DFT results

compound	symmetry	case	theory	remark	result
zinc blende AlN co-doped with 8.33% Ga and 8.33% Gd on the cation sites	-	stress-free, one quasi-random Al40Ga4Gd4N48 cell	r2SCAN+rVV10	-	effective coordination number (ECN) of Al 4.0; mean bond length around Al 1.901 angstrom; effective coordination number (ECN) of Gd 4.0; mean bond length around Gd 2.210 angstrom; effective coordination number (ECN) of Ga 4.0; mean bond length around Ga 1.961 angstrom
aminated monoclinic HfO2(001), with 3.8 bridging NH2 and 3.8 bridging OH per nm²	-	Cl atom (bonded to B, and to Hf of the surface; accepting an H bond from N) of intact adsorbed BCl3, coverage 0.95 per nm²	HSE06 ΔSCF on r2SCAN+rVV10 geometries	its lab check passed, but had no case like this; the surface is metastable, as it has a lower form	binding energy E_b of the chlorine 2p3/2 level with respect to the vacuum level of the surface without adsorbates (calibrated to one measured line) 203.62 eV
uncoated TiN(100) substrate	-	ordered monolayer of the thiol C7H8S (R-SH → RS* + ½ H2, R = benzyl), 4.48 molecules per nm², 2 per cell	rev-vdW-DF2	this kind of calculation missed its lab check; such changes were mostly too negative	work function change upon coating 1.17 eV
SiO₂/Si₀.₇₅Ge₀.₂₅(110) system with the in-plane lattice parameter fixed to that of Si	-	O atom (bonded to 2 Si at 1.61 to 1.65 Å with an angle of 138°; 3.3 Å from the defect's centre; 0.4 Å into the amorphous SiO2 from the interface) at a Si dangling bond (backed by three Si, a centre of the Pb family) (charge 0; spin moment 1 μB; 1.0 Å into the Si0.75Ge0.25 from the interface) in a stack	HSE06 ΔSCF	atoms' shifts narrowly missed their lab check; one small model of the interface; the mean of any spin-split line	O 1s core-level shift relative to the same atom in the defect-free structure 0.00 eV
zinc-blende AlAs	F-43m	O on As's site next to interstitial H, charge +2, atom: O with 1 H at 0.98 Å and 2 Al at 1.93 Å, part of the defect	r2SCAN meta-GGA	-	O Bader charge q (ground state) -1.52 e
inward diffusion of H at the ferromagnetic Co(0001) surface	-	the most weakly bound atom of an adsorbed layer of 14.7 H atoms/nm² (7 per cell), with the others left on the surface, from its most stable site up to 2.15 Å deep to that 2.15 to 4.3 Å deep, no tunneling	BEEF-vdW + harmonic transition-state theory on rescaled rev-vdW-DF2 geometries and vibrations	not checked against measurements	log10 k (k in s⁻¹) at 200 °C 6.7; log10 k (k in s⁻¹) at 300 °C 7.8; log10 k (k in s⁻¹) at 400 °C 8.6
the gas-phase oxidative addition Pt(acac)2 + CH3CH2I → Pt(C2H5)(acac)2I	-	acac: acetylacetonate	PW6B95-D3(BJ)//ωB97X-D3(BJ)	the same calculation in ωB97M-V missed its lab check on activation energies; backside and radical paths weren't searched	activation enthalpy ΔH‡ at 298 K for the singlet pathway from isolated reactants 166.2 kJ mol⁻¹
Pca2_1 Hf₀.₅Zr₀.₅O₂ (001) slab in vacuum (6 cation layers)	-	polar axis c, Hf and Zr in alternate planes, 1×2 cell, with 2 × (OH⁻ added on the positive face and H⁺ added on the negative face), doped with 2 Nd for Hf and 1 O vacancy per 53 Å² cell, dopants in the outermost cation layer at the polarization's positive face	r2SCAN+rVV10	not checked against measurements; includes a lasting rearrangement of the host; sensitive to the arrangement of H	dopant-induced shift in the vacuum-level step ΔE_vac (P+ surface minus P− surface) -0.35 eV
Mo2C	Pbcn	Ag on C's site, rich limits set by the pure elements or spontaneous vacancies, ignoring other compounds	optB86b-vdW on r2SCAN geometries	not checked against measurements	dissolution energy of Ag from bulk Ag (Mo-rich) 6.71 eV; dissolution energy of Ag from bulk Ag (C-rich) 7.27 eV
gaseous BMe2(dmp)	-	name: (3-dimethylaminopropyl)dimethylborane	ωB97X-D3(BJ)	-	net Hirshfeld charge on the B atom 0.05 e; Hirshfeld partial charge on each Me ligand -0.15 e; Hirshfeld charge on the 3-dimethylaminopropyl ligand 0.24 e
cubic Mg₃CdTe₄	P4̄3m, #215	Taᵢ defect, an ordered alloy, in the growth that favours it most, with chemical potentials relative to the elements of 0 eV for Ta	r2SCAN+rVV10 with HSE06 band edges	a lower state may be missing; the defect may not keep this charge in a larger cell; an unsure finite-size correction; not checked against measurements	charge-state +4 formation energy (E_F at the VB maximum) 0.80 eV
Zr(CH3O)(MeCp) adsorbed on Al-terminated D023-ZrAl3(110)	-	-	rev-vdW-DF2	-	shortest Zr–Al bond length between adsorbate and surface 2.87 angstrom; shortest O–Al bond length between adsorbate and surface 1.88 angstrom; d_max(Zr-C) within the adsorbate 2.57 angstrom; max. C-C bond length (adsorbate) 1.50 angstrom; d_Zr–O of the adsorbed species 2.15 angstrom; d_C–O of the adsorbed species 1.43 angstrom
monoclinic As₂Te₃	-	Siᵢ defect	HSE06 hybrid DFT	the guest may have taken a host atom's site	d_NN(Si–As) at q = +2 2.39 angstrom
amorphous In-Ga mixed oxide with a molar In-to-Ga ratio of 1:1	-	O atom (bonded to 1 In and 2 Ga at 1.85 to 2.08 Å), defect-free, quenched sample 5	LAK on r2SCAN geometries	such values missed their lab check; a learned potential made the glass	¹⁷O C_Q 3.78 MHz
a-As₂Se₃	-	reaction As-Se + HCl → As-Cl + H-Se of one molecule with one As-Se bond, at one 2.42 Å bond picked for a low transition state, with the attacked As bonded to 3 Se, and the leaving Se to 2 As at an angle of 105° to the bond	r2SCAN+rVV10	this method missed its lab check on reaction energies; a learned potential made the glass; the attacked bond doesn't fully break	change in Gibbs free energy on reaction at 1 bar per gaseous species and 25 °C 0.50 eV; change in Gibbs free energy on reaction at 1 bar per gaseous species and 400 °C 1.01 eV; change in Gibbs free energy on reaction at 1 bar per gaseous species and 900 °C 1.66 eV
reaction Al(N(CH3)2)3* + Ni(tmeda)Cl2* → Al(N(CH3)2)3Cl* + Ni(tmeda)Cl* on Al-terminated NiAl(100)	-	tmeda: tetramethylethylenediamine	RPBE//rev-vdW-DF2	a much lower path may exist	reaction barrier referenced to the separately adsorbed reactants 2.12 eV
tetragonal Ru₂Al₃	I4/mmm, #139	cobalt diffusion by exchange with a vacancy, on Al's site, paired with a vacancy of Al	r2SCAN meta-GGA	-	net Bader charge of the Co atom in the transition state -0.30 e; m_Co at the TS 1.97 μB; defect relaxation volume in the saddle-point configuration -7.9 Å3; closest Co-Ru contact in the saddle-point configuration 2.48 angstrom; closest Co-Al contact in the saddle-point configuration 2.51 angstrom
isolated Fe adatom on single-layer hexagonal BN	-	unreacted with the surface	HSE06+D3(BJ)//r2SCAN+rVV10	the same calculation in r2SCAN+rVV10 missed its lab check	single-atom adsorption strength relative to the gas-phase atom (higher = more strongly bound) 0.04 eV
wurtzite GaN	-	Zn_Ga–V_N complex, net spin 0 μB at charge +2 and 1 μB at charge +1	HSE06 hybrid DFT	one charge is never the lowest (negative U); such energies were too low in their lab check	E_em^vert (e⁻ capture, initial q = +2) 1.25 eV; E_opt (vertical), electron photoionization to the conduction band from charge +1 3.12 eV; classical (Franck-Condon) emission energy for radiative hole capture at charge +1 0.10 eV; E_opt (vertical), hole photoionization to the valence band from charge +2 1.96 eV
amorphous Ga-Zn mixed oxide with a molar Ga-to-Zn ratio of 1:5	-	Zn atom (bonded to 4 O; 3.09 Å from the defect) at interstitial H (charge +1; as a hydroxyl; nearest metals Zn at 2.4 Å, Ga at 2.5 Å, Zn at 2.6 Å, Ga at 2.6 Å and Zn at 2.8 Å)	HSE06 on r2SCAN geometries	such values missed their lab check; a learned potential made the glass	C_Q (e²qQ/h) of ⁶⁷Zn -12.3 MHz
OH⁻ attack on an AlCl₂(H₂O)-AsH₂ cluster representing AlAs with Al–As bond rupture in aqueous medium	-	3 further explicit waters, etchant at 1 mol/L, hydrolysis	PBE0-D3(BJ)/SMD//B3LYP-D4	this method missed its lab check; the change with temperature is unreliable; the metal has fewer neighbors than in many solids, so may react far more easily than its film; the metal may hold too few waters; ωB97M-V's barriers on metals are below measured ones	log10 of the Eyring rate constant per bond (s⁻¹) at 80 °C and 1 M etchant 6.5
Mo	Im3̄m, #229	ordered substitutional alloy with W occupying 1/16 of the Mo sites, neutral Mo15W cell of symmetry Pm-3m, in tension along [100], other stresses relaxed	r2SCAN meta-GGA	-	transverse strain perpendicular to the loading direction and to [010] at 1% tensile strain -0.2 %; transverse strain perpendicular to the loading direction and to [010] at 2.5% tensile strain -0.6 %; transverse strain perpendicular to the loading direction and to [010] at 5% tensile strain -1.2 %; transverse strain perpendicular to the loading direction and to [010] at 7.5% tensile strain -1.8 %; transverse strain perpendicular to the loading direction and to [010] at 10% tensile strain -2.4 %; transverse strain perpendicular to the loading direction and to [010] at 12.5% tensile strain -3.2 %
the reaction Ir(MeCp)(cod)* → Ir(cyclo[C(CH2)CHCHCHCH])(cod)* + H* on Ir(211) precovered with 1.1 (MeCp) per nm²	-	1.82 nm² cell, cod: 1,5-cyclooctadiene	harmonic transition-state theory on rev-vdW-DF2	this method missed its lab check on clean surfaces' barriers; may be too fast, as any rise to the separated fragments isn't counted	log10(reaction probability per collision from the gas) at 300 °C, site blocking by the layer ignored 0.0
protonolysis reaction TiH₂F₂(g) + H₂(g) → TiH₃F(g) + HF(g)	-	-	r2SCAN-D4//ωB97X-D3(BJ)	the same calculation in ωB97M-V missed its lab check on transition metals' reaction enthalpies	Δ_rH(298 K) 238.4 kJ mol⁻¹